First-principles data

Task: estimate the HSE06@PBE result for GeSiO4 (Cmmm) (+2% uniaxial strain along [100]).
Answer: calculated minimum direct band gap 4.935 eV

Task: estimate the PBEsol+D3 result for Zn7SSe6 (Imm2) (+2.4% uniaxial strain along [100]).
Answer: calculated minimum direct band gap 1.467 eV